Calculated properties

crystal, system, theory, remark, quadrupole interaction constant C_Q of the ⁷¹Ga nucleus [MHz]
amorphous-phase InGaZnO4, "Ga atom (bonded to 5 O; 3.30 Å from the defect) at interstitial H (charge -1; as H on metal; nearest metals Zn at 1.7 Å, In at 1.9 Å, Zn at 2.7 Å, In at 2.9 Å and Ga at 3.3 Å)", HSE06 on r2SCAN geometries, such values missed their lab check; a learned potential made the glass; usually not the lowest form at this charge; includes a lasting rearrangement of the glass, 13.4